Computed values

Q: What does r2SCAN meta-GGA give for Pd$_{3}$Au$_{2}$In$_{2}$ [C2/m]?
A: The density of states within about 0.2 eV of the Fermi level is 0.297 states/eV per atom.

Q: What does HSE06+D3(BJ) give for CHN$_{5}$Te$_{3}$ [Cc]?
A: The computed band gap is 0.0 eV.

Q: What does r2SCAN+rVV10 give for bismuth selenide bromide [P3m1]?
A: The formation energy is -0.7 eV per atom.

Task: estimate the DFT-LDA result for ScNi3Ga2 [P63/mmc] (-3% uniaxial strain along [0001]).
Answer: computed band gap 0.0 eV

Q: What does GGA-PBEsol give for FeIr$_{9}$Cu$_{2}$ [P4/mmm] (remark: doubtful)?
A: The largest spin moment on one atom is 2.270 μB.

Task: estimate the HSE06 hybrid DFT result for C$_{3}$Si [Pmma] (+4.5% (001) biaxial strain).
Answer: volume 8 Å³ per atom

Task: estimate the rVV10 result for Ga$_{2}$Ge$_{3}$S$_{3}$Te$_{3}$ [R3m].
Answer: formation energy -0.3 eV per atom

Task: estimate the r2SCAN meta-GGA result for NiMgAs [F$\bar{4}$3m].
Answer: formation energy -0.5 eV per atom